| Compound | System | Method | Remark | Radial force constant k$_{r}$ between Na and each of its 3 nearest N neighbours [eV/Å²] | k$_{stretch}$(Na–N) for the 4th nearest N [eV/Å²] |
|---|---|---|---|---|---|
| wurtzite gallium nitride | Na substitutional on Ga, +1 charge state with 3 unpaired e⁻ | r2SCAN | sensitive to a small gap between the defect's levels | 3.8 | 2.9 |